Computed values

When a gain peak (mostly the Si-H stretch of SiH2 bonded to C and Si) in the infrared difference spectrum (after less before, reacting groups only, field normal to the surface, 20 cm-1 line width) of the step SiH3CH3(g) → SiH2CH3* + H* (at two bonded surface atoms (bare Si and bare Si)) on otherwise H-covered Si(110) (1.3 nm² cell) is calculated with r2SCAN+rVV10 (remark: not checked against measurements; this method's intensities are noisy on Si and Ge, and weak ones by twofold or more; the product may have lower forms), the infrared intensity gained (per cell, as that of one line of the same height) is 3.0 km/mol. We ran r2SCAN+rVV10 on a gain peak (mostly the antisymmetric C-H stretch of CH3 bonded to O; the lower in wavenumber of 2 such) in the infrared difference spectrum (after less before, reacting groups only, field normal to the surface, 20 cm-1 line width) of the step O-H* + SiPh(OMe)3 → O-SiPh(OMe)2* + MeOH on amorphous SiO2 surface model (OH coverage = 4.1 nm⁻²) (lateral cell size 1.5 nm²) (remark: not checked against measurements; one small patch, and a learned potential made the glass; the product may have lower forms) and found that its infrared intensity gained (per cell, as that of one line of the same height) is 1.9 km/mol. We ran r2SCAN+rVV10 on a gain peak (mostly the N-H stretch of hydrogen-bonded NH bonded to two Si; the higher in wavenumber of 2 such) in the infrared difference spectrum (after less before, reacting groups only, field normal to the surface, 20 cm-1 line width) of the step N-H* + Si(nPr)Cl3 → N-Si(nPr)Cl2* + HCl on β-Si3N4(0001) with 6.0 NH2/nm² and 6.0 NH/nm² (lateral cell size 1.5 nm²) (remark: not checked against measurements; the product may have lower forms) and found that its infrared intensity gained (per cell, as that of one line of the same height) is 19 km/mol.